Relaxed structures from a DFT study of an adatom of Ti on free-standing monolayer MoS2 (2H) under 2% biaxial compression

They can include metastable forms and reference structures, such as a clean host or a free molecule. Learned potentials proposed many of the starting structures, and made any amorphous part.

A slab (Mo36S72Ti, charge -1, net moment 5 μB), relaxed in r2SCAN+rVV10:
109
Lattice="18.6531 0 0 -9.3265 16.154 0 0 0 19" pbc="T T F"
S 0.001 1.774 7.234
S 3.106 1.792 7.197
S 6.211 1.794 7.184
S 9.327 1.794 7.177
S 12.444 1.795 7.185
S 15.549 1.792 7.197
S -1.551 4.474 7.196
S 1.551 4.474 7.195
S 4.659 4.48 7.184
S 7.77 4.486 7.175
S 10.883 4.486 7.175
S 13.994 4.481 7.184
S -3.107 7.178 7.179
S 0 7.173 7.183
S 3.107 7.177 7.18
S 6.217 7.178 7.177
S 9.326 7.181 7.175
S 12.436 7.18 7.177
S -4.664 9.874 7.179
S -1.554 9.872 7.178
S 1.554 9.871 7.178
S 4.664 9.873 7.18
S 7.775 9.877 7.184
S 10.877 9.878 7.184
S -6.227 12.573 7.195
S -3.114 12.567 7.183
S 0.001 12.564 7.178
S 3.115 12.567 7.183
S 6.227 12.572 7.195
S 9.326 12.567 7.197
S -7.789 15.265 7.234
S -4.675 15.259 7.195
S -1.556 15.256 7.18
S 1.558 15.257 7.18
S 4.676 15.26 7.195
S 7.79 15.266 7.233
Mo 0 -0.001 8.816
Mo 3.115 0.013 8.784
Mo 6.222 -0.001 8.761
Mo 9.328 0 8.754
Mo 12.433 -0.001 8.762
Mo 15.539 0.014 8.785
Mo 1.57 2.689 8.785
Mo 4.665 2.692 8.769
Mo 7.774 2.693 8.755
Mo 10.881 2.693 8.755
Mo 13.991 2.693 8.769
Mo 17.084 2.689 8.785
Mo -3.11 5.388 8.761
Mo 0 5.384 8.77
Mo 3.11 5.387 8.762
Mo 6.219 5.384 8.755
Mo 9.327 5.384 8.751
Mo 12.434 5.385 8.754
Mo -4.663 8.077 8.754
Mo -1.554 8.078 8.757
Mo 1.553 8.078 8.757
Mo 4.663 8.076 8.754
Mo 7.772 8.074 8.754
Mo 10.881 8.075 8.754
Mo -6.216 10.766 8.761
Mo -3.107 10.769 8.757
Mo 0 10.769 8.755
Mo 3.107 10.769 8.757
Mo 6.215 10.766 8.761
Mo 9.326 10.767 8.769
Mo 7.781 13.449 8.784
Mo 10.872 13.448 8.784
Mo -4.663 13.461 8.77
Mo -1.553 13.46 8.757
Mo 1.554 13.461 8.757
Mo 4.664 13.462 8.77
S 6.226 1.796 10.338
S 9.327 1.796 10.331
S 12.429 1.797 10.338
S -1.562 4.502 10.349
S 1.562 4.502 10.349
S 4.668 4.492 10.339
S 7.774 4.488 10.33
S 10.879 4.488 10.33
S 13.985 4.493 10.338
S -3.11 7.185 10.335
S 0 7.185 10.338
S 3.109 7.184 10.335
S 6.218 7.178 10.331
S 9.326 7.176 10.33
S 12.435 7.179 10.331
S -4.66 9.869 10.334
S -1.553 9.873 10.334
S 1.553 9.872 10.334
S 4.659 9.868 10.334
S 7.77 9.863 10.338
S 10.882 9.864 10.338
S -6.208 12.549 10.349
S 6.208 12.549 10.349
S -3.103 12.561 10.338
S 0.001 12.562 10.334
S 3.104 12.561 10.338
S -4.645 15.255 10.348
S -1.548 15.254 10.334
S 1.55 15.255 10.335
S 4.646 15.255 10.349
S 3.123 1.802 10.373
S 15.532 1.802 10.373
S 9.326 12.548 10.372
S 0.001 1.876 10.474
S -7.701 15.215 10.47
S 7.703 15.215 10.472
Ti 0.002 -0.002 11.825

A slab (Mo36S72Ti, charge -1, net moment 3 μB), relaxed in r2SCAN+rVV10:
109
Lattice="18.6531 0 0 -9.3265 16.154 0 0 0 19" pbc="T T F"
S 0.002 1.769 7.239
S 3.104 1.792 7.201
S 6.211 1.797 7.186
S 9.326 1.794 7.181
S 12.442 1.794 7.189
S 15.546 1.791 7.203
S -1.554 4.47 7.202
S 1.551 4.473 7.198
S 4.661 4.48 7.186
S 7.77 4.486 7.178
S 10.883 4.487 7.179
S 13.994 4.48 7.19
S -3.108 7.178 7.182
S -0.002 7.171 7.187
S 3.106 7.176 7.183
S 6.217 7.179 7.18
S 9.327 7.181 7.179
S 12.435 7.179 7.182
S -4.664 9.873 7.182
S -1.557 9.87 7.181
S 1.553 9.872 7.18
S 4.663 9.874 7.183
S 7.775 9.879 7.189
S 10.877 9.879 7.19
S -6.232 12.574 7.202
S -3.117 12.567 7.187
S -0.001 12.563 7.181
S 3.112 12.566 7.186
S 6.224 12.574 7.197
S 9.325 12.568 7.203
S -7.793 15.272 7.239
S -4.677 15.26 7.198
S -1.558 15.256 7.184
S 1.556 15.256 7.183
S 4.674 15.257 7.197
S 7.781 15.262 7.234
Mo 3.115 0.015 8.787
Mo 6.219 0.002 8.765
Mo 9.326 0 8.758
Mo 15.532 0.014 8.79
Mo 1.57 2.69 8.787
Mo 4.665 2.693 8.773
Mo 7.773 2.693 8.758
Mo 10.878 2.694 8.759
Mo 13.989 2.691 8.775
Mo 17.087 2.684 8.792
Mo -3.111 5.391 8.767
Mo 0 5.382 8.774
Mo 3.111 5.385 8.764
Mo 6.219 5.385 8.758
Mo 9.326 5.385 8.755
Mo 12.434 5.385 8.759
Mo -4.663 8.077 8.759
Mo -1.555 8.077 8.761
Mo 1.552 8.079 8.76
Mo 4.663 8.076 8.757
Mo 7.772 8.074 8.758
Mo 10.88 8.076 8.759
Mo -6.213 10.764 8.767
Mo -3.109 10.769 8.761
Mo -0.001 10.768 8.758
Mo 3.106 10.768 8.76
Mo 6.212 10.769 8.765
Mo 9.325 10.769 8.775
Mo 7.778 13.445 8.791
Mo -4.665 13.463 8.775
Mo -1.554 13.458 8.76
Mo 1.552 13.46 8.76
Mo 4.663 13.461 8.774
Mo 10.869 13.457 8.792
Mo 3.106 16.15 8.765
Mo 9.317 16.148 8.822
S 6.226 1.798 10.343
S 9.325 1.795 10.335
S 12.426 1.795 10.343
S 4.67 4.492 10.343
S 7.773 4.488 10.334
S 10.878 4.489 10.335
S 13.984 4.493 10.343
S -3.11 7.187 10.342
S -0.001 7.184 10.341
S 3.109 7.184 10.337
S 6.217 7.179 10.334
S 9.326 7.177 10.335
S 12.434 7.179 10.336
S -4.657 9.867 10.342
S -1.555 9.871 10.338
S 1.552 9.872 10.337
S 4.657 9.867 10.338
S 7.768 9.864 10.342
S 10.883 9.864 10.343
S -3.105 12.561 10.341
S -0.001 12.561 10.337
S 3.101 12.56 10.342
S -1.551 15.254 10.337
S 1.547 15.253 10.339
S 3.121 1.802 10.376
S 15.529 1.802 10.378
S -1.563 4.501 10.353
S 1.562 4.502 10.353
S 6.205 12.549 10.357
S 9.325 12.548 10.378
S -6.209 12.55 10.353
S -4.647 15.256 10.353
S 4.644 15.253 10.357
S 0.001 1.873 10.476
S -7.702 15.218 10.477
S 7.689 15.209 10.461
Ti 9.313 16.145 11.822

A slab (Mo36S72Ti, charge -1, net moment 5 μB), relaxed in HSE06:
109
Lattice="18.5239 0 0 -9.262 16.0422 0 0 0 19" pbc="T T F"
S 0.001 1.76 7.237
S 3.084 1.779 7.204
S 6.168 1.782 7.185
S 9.262 1.781 7.176
S 12.357 1.782 7.185
S 15.441 1.78 7.204
S -1.54 4.44 7.199
S 1.541 4.44 7.198
S 4.628 4.45 7.185
S 13.897 4.45 7.184
S 7.717 4.455 7.175
S 10.808 4.455 7.175
S -3.085 7.127 7.179
S 0 7.122 7.183
S 3.086 7.127 7.179
S 6.174 7.13 7.176
S 9.262 7.131 7.175
S 12.35 7.13 7.176
S -4.632 9.806 7.179
S -1.544 9.803 7.177
S 1.544 9.803 7.177
S 4.632 9.806 7.179
S 7.722 9.809 7.185
S 10.802 9.809 7.185
S -6.186 12.487 7.198
S -3.093 12.481 7.183
S 0.001 12.477 7.177
S 3.094 12.481 7.183
S 6.187 12.488 7.198
S 9.262 12.481 7.204
S -7.737 15.161 7.238
S -4.646 15.156 7.199
S -1.546 15.15 7.179
S 1.547 15.15 7.179
S 4.647 15.156 7.198
S 7.738 15.162 7.237
Mo 9.263 -0.001 8.745
Mo 7.72 2.674 8.746
Mo 10.804 2.674 8.746
Mo 6.176 5.348 8.746
Mo 9.262 5.347 8.742
Mo 12.348 5.348 8.745
Mo -4.63 8.021 8.745
Mo -1.543 8.022 8.747
Mo 1.543 8.022 8.747
Mo 4.631 8.021 8.745
Mo 7.718 8.019 8.746
Mo 10.806 8.019 8.745
Mo -3.085 10.695 8.747
Mo 0 10.694 8.745
Mo 3.086 10.695 8.747
Mo -1.542 13.367 8.747
Mo 1.543 13.367 8.747
Mo 0.001 0 8.817
Mo 3.095 0.017 8.781
Mo 6.179 -0.001 8.753
Mo 12.346 -0.001 8.753
Mo 15.429 0.017 8.781
Mo 1.563 2.671 8.781
Mo 4.634 2.675 8.763
Mo 13.891 2.675 8.762
Mo 16.962 2.67 8.781
Mo 0 5.348 8.764
Mo -3.088 5.351 8.753
Mo 3.089 5.351 8.753
Mo -6.172 10.691 8.753
Mo 6.172 10.691 8.753
Mo 9.262 10.691 8.763
Mo -4.63 13.367 8.764
Mo 4.631 13.368 8.764
Mo 7.73 13.353 8.781
Mo 10.795 13.353 8.781
S 6.185 1.784 10.322
S 9.262 1.782 10.314
S 12.34 1.784 10.322
S -1.552 4.473 10.333
S 1.552 4.472 10.333
S 4.638 4.463 10.322
S 7.721 4.457 10.312
S 10.804 4.457 10.312
S 13.887 4.464 10.322
S -3.088 7.136 10.317
S 0 7.137 10.321
S 3.088 7.136 10.317
S 6.175 7.129 10.314
S 9.262 7.127 10.312
S 12.35 7.13 10.313
S -4.626 9.8 10.317
S -1.542 9.804 10.315
S 1.542 9.804 10.315
S 4.626 9.8 10.317
S 7.715 9.794 10.322
S 10.809 9.794 10.322
S -6.164 12.461 10.333
S -3.08 12.473 10.321
S 0 12.475 10.315
S 3.081 12.473 10.321
S 6.164 12.461 10.333
S -4.611 15.149 10.333
S -1.538 15.148 10.317
S 1.539 15.148 10.317
S 4.613 15.15 10.333
S 3.105 1.792 10.359
S 15.419 1.792 10.359
S 9.262 12.456 10.359
S 0 1.877 10.467
S -7.635 15.103 10.464
S 7.637 15.104 10.465
Ti 0.002 -0.001 11.825

A slab (Mo36S72Ti, charge -1, net moment 1 μB), relaxed in HSE06:
109
Lattice="18.5239 0 0 -9.262 16.0422 0 0 0 19" pbc="T T F"
S 4.621 4.451 7.346
S 7.718 4.452 7.333
S 10.816 4.45 7.346
S 6.17 7.132 7.333
S 9.266 7.132 7.333
S 7.718 9.815 7.346
S 3.065 1.776 7.399
S 6.166 1.776 7.352
S 9.27 1.776 7.351
S 12.372 1.776 7.398
S 1.527 4.44 7.399
S 13.91 4.44 7.398
S -3.081 7.108 7.374
S -0.006 7.108 7.375
S 3.077 7.126 7.352
S 12.359 7.126 7.351
S -4.63 9.804 7.357
S -1.544 9.796 7.361
S 1.542 9.804 7.357
S 4.629 9.814 7.352
S 10.807 9.814 7.351
S -6.19 12.494 7.374
S -3.094 12.481 7.361
S 0.006 12.481 7.361
S 3.103 12.494 7.374
S 6.18 12.5 7.399
S 9.257 12.5 7.399
S -1.544 15.15 7.357
S -4.653 15.156 7.375
S 1.566 15.156 7.374
S -0.006 1.779 7.481
S 15.443 1.779 7.48
S -1.544 4.387 7.456
S -7.777 15.186 7.456
S 4.69 15.186 7.455
S 7.719 15.157 7.479
Mo 4.639 2.679 8.931
Mo 7.718 2.673 8.908
Mo 10.798 2.679 8.93
Mo 6.176 5.348 8.902
Mo 9.26 5.348 8.901
Mo 3.096 5.352 8.931
Mo 12.341 5.352 8.93
Mo -4.628 8.023 8.927
Mo -1.544 8.02 8.938
Mo 1.54 8.023 8.928
Mo 4.63 8.022 8.908
Mo 7.718 8.02 8.901
Mo 10.807 8.022 8.908
Mo -6.171 10.697 8.927
Mo -3.087 10.695 8.925
Mo 0 10.695 8.925
Mo 3.084 10.697 8.928
Mo 6.175 10.686 8.93
Mo 9.261 10.685 8.93
Mo -4.632 13.369 8.938
Mo -1.544 13.368 8.925
Mo 1.545 13.369 8.938
Mo -3.087 16.039 8.928
Mo 0 16.039 8.928
Mo 3.097 0.006 8.971
Mo 12.34 0.006 8.97
Mo 15.499 0.036 9.044
Mo 18.462 0.035 9.045
Mo 16.98 2.602 9.045
Mo 1.573 2.69 9.002
Mo 13.864 2.69 9.001
Mo 0.01 5.352 8.97
Mo 15.427 5.353 8.97
Mo 7.718 13.335 9.001
Mo 4.632 13.358 8.97
Mo 10.805 13.358 8.97
S 3.146 1.788 10.536
S 6.19 1.786 10.488
S 9.247 1.786 10.487
S 12.291 1.788 10.535
S -1.544 4.465 10.54
S 1.578 4.504 10.536
S 4.651 4.468 10.49
S 7.718 4.46 10.469
S 10.785 4.468 10.489
S 13.859 4.504 10.535
S -3.091 7.149 10.516
S 0.003 7.149 10.517
S 3.098 7.141 10.488
S 6.178 7.128 10.469
S 9.259 7.128 10.469
S 12.339 7.141 10.487
S -4.629 9.805 10.495
S -1.544 9.809 10.496
S 1.542 9.805 10.495
S 4.627 9.79 10.488
S 7.718 9.78 10.49
S 10.81 9.789 10.487
S 6.15 12.425 10.535
S 9.287 12.424 10.535
S -6.159 12.464 10.516
S -3.083 12.474 10.496
S -0.004 12.475 10.496
S 3.072 12.465 10.516
S -7.711 15.146 10.54
S -4.612 15.144 10.517
S -1.543 15.149 10.495
S 1.525 15.144 10.516
S 4.624 15.147 10.539
S 0.204 1.9 10.819
S 15.233 1.901 10.818
S 7.719 14.918 10.815
Ti 16.98 0.892 11.667

A slab (Mo36S72Ti, charge -1, net moment 3 μB), relaxed in HSE06:
109
Lattice="18.5239 0 0 -9.262 16.0422 0 0 0 19" pbc="T T F"
S 0.001 1.754 7.22
S 3.074 1.775 7.196
S 6.162 1.783 7.169
S 9.259 1.781 7.156
S 12.356 1.78 7.165
S 15.439 1.777 7.185
S -1.541 4.438 7.178
S 1.539 4.433 7.187
S 4.625 4.445 7.169
S 13.896 4.449 7.161
S 7.713 4.453 7.155
S 10.805 4.454 7.152
S -3.086 7.128 7.153
S 0.001 7.121 7.161
S 3.086 7.124 7.161
S 6.172 7.128 7.156
S 9.26 7.13 7.152
S 12.349 7.129 7.151
S -4.632 9.806 7.153
S -1.543 9.803 7.153
S 1.545 9.804 7.156
S 4.633 9.807 7.16
S 7.72 9.81 7.164
S 10.801 9.809 7.161
S -6.189 12.488 7.177
S -3.095 12.482 7.16
S 0.001 12.479 7.156
S 3.096 12.482 7.163
S 6.189 12.493 7.18
S 9.259 12.481 7.184
S -7.744 15.166 7.221
S -4.653 15.159 7.187
S -1.549 15.152 7.161
S 1.548 15.151 7.16
S 4.652 15.156 7.18
S 7.749 15.168 7.233
Mo 6.177 0.001 8.737
Mo 9.262 0 8.726
Mo 4.631 2.674 8.75
Mo 7.718 2.673 8.728
Mo 10.802 2.674 8.724
Mo 13.888 2.678 8.741
Mo -0.001 5.35 8.745
Mo 3.09 5.349 8.738
Mo 6.175 5.347 8.728
Mo 9.261 5.346 8.72
Mo 12.347 5.348 8.721
Mo -3.091 5.354 8.73
Mo -4.631 8.021 8.72
Mo -1.544 8.022 8.723
Mo 1.542 8.022 8.727
Mo 4.631 8.021 8.725
Mo 7.717 8.017 8.724
Mo 10.805 8.018 8.721
Mo -6.171 10.689 8.73
Mo -3.086 10.694 8.723
Mo 0 10.695 8.722
Mo 3.086 10.695 8.727
Mo 6.172 10.695 8.735
Mo 9.263 10.688 8.74
Mo -4.63 13.366 8.744
Mo -1.543 13.366 8.726
Mo 1.543 13.367 8.727
Mo 4.633 13.369 8.748
Mo 3.087 16.039 8.735
Mo 0.02 0.013 8.82
Mo 3.084 0.007 8.777
Mo 15.425 0.019 8.77
Mo 1.548 2.668 8.778
Mo 16.964 2.669 8.761
Mo 7.73 13.349 8.769
Mo 10.794 13.355 8.76
S 6.184 1.785 10.307
S 9.262 1.782 10.294
S 12.339 1.785 10.301
S 15.413 1.8 10.342
S -1.555 4.476 10.312
S 1.548 4.48 10.319
S 4.638 4.463 10.307
S 7.721 4.457 10.293
S 10.803 4.458 10.29
S 13.884 4.466 10.299
S -3.09 7.138 10.294
S -0.002 7.14 10.3
S 3.088 7.137 10.298
S 6.174 7.129 10.294
S 9.263 7.126 10.29
S 12.349 7.129 10.289
S -4.625 9.798 10.294
S -1.543 9.804 10.292
S 1.541 9.805 10.294
S 4.626 9.8 10.298
S 7.716 9.792 10.301
S 10.81 9.791 10.299
S 9.266 12.447 10.341
S -6.163 12.457 10.312
S -3.08 12.47 10.3
S 0 12.474 10.294
S 3.08 12.473 10.303
S 6.163 12.462 10.321
S -4.608 15.143 10.319
S -1.537 15.147 10.297
S 1.539 15.148 10.298
S 4.612 15.147 10.321
S 3.102 1.791 10.351
S -0.008 1.88 10.443
S -7.64 15.096 10.441
S 7.64 15.105 10.446
Ti 0.025 0.016 11.849

A slab (Mo36S72Ti, charge -1, net moment 1 μB), relaxed in HSE06:
109
Lattice="18.5239 0 0 -9.262 16.0422 0 0 0 19" pbc="T T F"
S 9.257 1.781 7.137
S 12.355 1.782 7.145
S 13.894 4.449 7.14
S 7.712 4.452 7.135
S 10.803 4.453 7.131
S -3.085 7.126 7.134
S 0.002 7.121 7.14
S 3.085 7.123 7.141
S 6.171 7.126 7.136
S 9.258 7.129 7.13
S 12.348 7.129 7.128
S -4.633 9.807 7.134
S -1.542 9.804 7.131
S 1.547 9.803 7.135
S 4.634 9.807 7.14
S 7.721 9.807 7.144
S 10.8 9.807 7.139
S -3.094 12.484 7.14
S 0.001 12.48 7.136
S 3.099 12.484 7.144
S -1.551 15.152 7.142
S 1.548 15.152 7.141
S -0.007 1.756 7.206
S 3.074 1.774 7.185
S 6.159 1.781 7.154
S 15.44 1.777 7.169
S -1.538 4.437 7.16
S 1.538 4.426 7.176
S 4.623 4.443 7.154
S -6.188 12.491 7.159
S 6.196 12.493 7.167
S 9.259 12.482 7.168
S -7.746 15.159 7.207
S -4.661 15.162 7.176
S 4.656 15.162 7.167
S 7.761 15.175 7.215
Mo 9.261 0 8.707
Mo 12.346 0.001 8.717
Mo 4.63 2.673 8.735
Mo 7.718 2.674 8.709
Mo 10.801 2.674 8.704
Mo 13.886 2.68 8.722
Mo 16.956 2.676 8.75
Mo 6.175 5.347 8.709
Mo 9.26 5.346 8.699
Mo 12.345 5.349 8.7
Mo -0.003 5.351 8.729
Mo 3.088 5.351 8.721
Mo 15.432 5.35 8.71
Mo -4.632 8.02 8.697
Mo -1.542 8.023 8.702
Mo 1.543 8.022 8.707
Mo 4.631 8.02 8.706
Mo 7.716 8.016 8.704
Mo 10.805 8.016 8.7
Mo -3.085 10.695 8.702
Mo 0.001 10.695 8.702
Mo 3.087 10.696 8.707
Mo 6.174 10.691 8.716
Mo 9.264 10.685 8.721
Mo 12.349 10.689 8.71
Mo 10.795 13.345 8.749
Mo -4.63 13.364 8.729
Mo -1.543 13.367 8.707
Mo 1.545 13.367 8.708
Mo 4.634 13.37 8.729
Mo -3.084 16.04 8.722
Mo 0.021 0.015 8.812
Mo 3.079 0.013 8.771
Mo 15.439 0.022 8.752
Mo 1.551 2.66 8.77
Mo 7.739 13.358 8.751
S 3.108 1.794 10.348
S 6.186 1.784 10.29
S 9.262 1.783 10.276
S 12.336 1.789 10.282
S 15.406 1.8 10.327
S -1.557 4.483 10.299
S 1.548 4.482 10.304
S 4.638 4.465 10.29
S 7.722 4.458 10.274
S 10.802 4.458 10.269
S 13.881 4.468 10.28
S -3.09 7.137 10.27
S -0.002 7.143 10.282
S 3.087 7.139 10.28
S 6.175 7.129 10.275
S 9.262 7.125 10.269
S 12.349 7.129 10.268
S -4.626 9.797 10.27
S -1.542 9.804 10.271
S 1.542 9.806 10.274
S 4.626 9.8 10.278
S 7.717 9.789 10.282
S 10.81 9.787 10.279
S 9.262 12.441 10.326
S -6.159 12.453 10.298
S -3.077 12.468 10.282
S 0.001 12.474 10.274
S 3.082 12.474 10.282
S 6.166 12.461 10.298
S -4.608 15.142 10.304
S -1.536 15.146 10.281
S 1.538 15.148 10.279
S 4.613 15.15 10.299
S -0.019 1.906 10.44
S -7.625 15.073 10.438
S 7.676 15.126 10.405
Ti 0.064 0.039 11.872

A slab (Mo36S72Ti, charge -2, net moment 2 μB), relaxed in r2SCAN+rVV10:
109
Lattice="18.6531 0 0 -9.3265 16.154 0 0 0 19" pbc="T T F"
S 6.21 1.785 7.314
S 9.335 1.785 7.314
S 4.652 4.48 7.306
S 7.773 4.484 7.288
S 10.893 4.48 7.306
S -3.099 7.153 7.344
S -0.009 7.153 7.344
S 3.097 7.177 7.314
S 6.216 7.18 7.288
S 9.329 7.18 7.288
S 12.448 7.177 7.314
S -4.66 9.873 7.325
S -1.554 9.867 7.327
S 1.552 9.873 7.324
S 4.659 9.883 7.314
S 7.773 9.885 7.306
S 10.886 9.883 7.314
S -6.235 12.585 7.344
S -3.112 12.566 7.327
S 0.004 12.566 7.327
S 3.126 12.585 7.344
S -4.69 15.26 7.344
S -1.554 15.252 7.324
S 1.582 15.26 7.344
S 3.086 1.787 7.361
S 12.459 1.787 7.362
S -1.554 4.41 7.432
S 1.537 4.47 7.361
S 14.008 4.469 7.362
S 6.224 12.588 7.362
S 9.321 12.588 7.361
S -7.838 15.294 7.432
S 4.729 15.294 7.432
S -0.016 1.785 7.452
S 15.561 1.785 7.453
S 7.773 15.275 7.452
Mo 3.114 0.009 8.949
Mo 12.431 0.009 8.95
Mo 4.673 2.697 8.9
Mo 7.773 2.695 8.877
Mo 10.871 2.697 8.9
Mo 0.011 5.384 8.949
Mo 3.119 5.39 8.9
Mo 6.221 5.386 8.868
Mo 9.324 5.386 8.869
Mo 12.426 5.39 8.9
Mo 15.534 5.383 8.95
Mo -4.658 8.078 8.902
Mo -1.554 8.079 8.917
Mo 1.55 8.078 8.902
Mo 4.667 8.075 8.877
Mo 7.773 8.073 8.868
Mo 10.878 8.075 8.877
Mo -6.213 10.772 8.902
Mo -3.107 10.77 8.903
Mo -0.002 10.77 8.903
Mo 3.105 10.772 8.902
Mo 6.218 10.758 8.9
Mo 9.327 10.758 8.9
Mo -4.661 13.46 8.917
Mo -1.554 13.459 8.903
Mo 1.552 13.46 8.917
Mo 4.669 13.452 8.949
Mo 10.875 13.452 8.949
Mo -3.109 16.148 8.902
Mo 0.001 16.148 8.902
Mo 15.611 0.037 9.044
Mo 18.587 0.037 9.044
Mo 17.1 2.616 9.044
Mo 1.58 2.706 8.967
Mo 13.964 2.706 8.968
Mo 7.773 13.432 8.968
S 7.772 4.496 10.449
S 6.226 7.174 10.449
S 9.318 7.174 10.45
S 3.167 1.806 10.519
S 6.233 1.8 10.468
S 9.312 1.8 10.468
S 12.377 1.806 10.52
S -1.554 4.499 10.538
S 1.594 4.531 10.519
S 4.686 4.499 10.466
S 10.859 4.499 10.466
S 13.951 4.531 10.52
S -3.113 7.197 10.502
S 0.005 7.197 10.502
S 3.122 7.189 10.468
S 12.423 7.189 10.468
S 7.772 9.846 10.466
S -4.662 9.872 10.479
S -1.554 9.88 10.488
S 1.554 9.872 10.479
S 4.661 9.855 10.468
S 10.884 9.855 10.468
S 6.199 12.507 10.519
S 9.346 12.507 10.52
S -6.204 12.551 10.502
S -3.101 12.559 10.488
S -0.007 12.559 10.488
S 3.096 12.551 10.502
S -7.761 15.25 10.538
S 4.653 15.25 10.538
S -4.646 15.251 10.502
S -1.554 15.255 10.479
S 1.537 15.251 10.502
S 0.19 1.904 10.812
S 15.353 1.904 10.812
S 7.772 15.036 10.811
Ti 17.098 0.897 11.712

A slab (Mo36S72Ti, charge -2, net moment 4 μB), relaxed in r2SCAN+rVV10:
109
Lattice="18.6531 0 0 -9.3265 16.154 0 0 0 19" pbc="T T F"
S 3.089 1.789 7.324
S 6.215 1.782 7.279
S 9.336 1.784 7.277
S 12.46 1.782 7.335
S 1.538 4.471 7.324
S 4.653 4.479 7.269
S 7.779 4.48 7.256
S 10.898 4.477 7.279
S 14.013 4.473 7.335
S -3.097 7.154 7.315
S -0.012 7.154 7.309
S 3.094 7.177 7.274
S 6.217 7.18 7.256
S 9.336 7.177 7.256
S 12.449 7.177 7.277
S -4.664 9.872 7.293
S -1.555 9.867 7.296
S 1.548 9.876 7.286
S 4.658 9.886 7.275
S 7.774 9.885 7.269
S 10.89 9.881 7.279
S -6.242 12.588 7.318
S -3.116 12.568 7.304
S 0.004 12.568 7.296
S 3.125 12.588 7.309
S 6.224 12.587 7.324
S 9.322 12.584 7.325
S -4.696 15.265 7.318
S -1.555 15.257 7.293
S 1.582 15.259 7.315
S -0.015 1.783 7.427
S -1.555 4.427 7.398
S -7.848 15.3 7.413
S 4.715 15.287 7.399
S 7.775 15.275 7.428
S 15.589 1.769 7.48
Mo 7.777 2.692 8.846
Mo 6.222 5.381 8.832
Mo 9.327 5.384 8.837
Mo 4.661 8.078 8.838
Mo 7.778 8.075 8.832
Mo 10.883 8.073 8.846
Mo 3.112 0.02 8.924
Mo 9.327 0.001 8.873
Mo 12.428 0.003 8.928
Mo 1.584 2.708 8.928
Mo 4.677 2.698 8.865
Mo 10.869 2.686 8.872
Mo 13.953 2.714 8.938
Mo 0.006 5.389 8.924
Mo 3.119 5.393 8.862
Mo 12.435 5.398 8.872
Mo 15.538 5.39 8.928
Mo -4.664 8.076 8.873
Mo -1.55 8.08 8.886
Mo 1.549 8.076 8.865
Mo -6.217 10.773 8.873
Mo -3.109 10.765 8.873
Mo -0.002 10.771 8.87
Mo 3.107 10.775 8.866
Mo 6.216 10.757 8.862
Mo 9.329 10.755 8.866
Mo 7.773 13.429 8.928
Mo 10.866 13.449 8.924
Mo -4.669 13.465 8.89
Mo -1.551 13.464 8.873
Mo 1.554 13.456 8.887
Mo 4.662 13.455 8.925
Mo -3.111 16.152 8.873
Mo 18.574 0.046 9.029
Mo -1.503 2.682 9.049
Mo 6.252 16.115 9.049
S 6.236 1.801 10.439
S 9.309 1.801 10.445
S 4.685 4.501 10.43
S 7.774 4.494 10.415
S 10.861 4.499 10.438
S 3.121 7.19 10.43
S 6.225 7.175 10.406
S 9.321 7.174 10.415
S 12.421 7.191 10.445
S 7.771 9.846 10.43
S 1.554 9.872 10.445
S 4.661 9.857 10.43
S 10.885 9.853 10.439
S 3.17 1.817 10.489
S 12.377 1.804 10.494
S -1.552 4.547 10.546
S 1.604 4.536 10.49
S 13.953 4.533 10.494
S -3.111 7.204 10.477
S 0.009 7.203 10.474
S -4.667 9.871 10.451
S -1.552 9.881 10.456
S 3.093 12.544 10.474
S 6.2 12.497 10.49
S 9.338 12.5 10.489
S -6.21 12.551 10.473
S -3.103 12.561 10.453
S -0.007 12.558 10.456
S 1.532 15.246 10.477
S 4.612 15.225 10.547
S -7.765 15.253 10.518
S -4.648 15.257 10.473
S -1.556 15.26 10.451
S 15.411 1.871 10.701
S 0.173 1.941 10.755
S 7.732 15.034 10.757
Ti 17.144 0.873 11.744
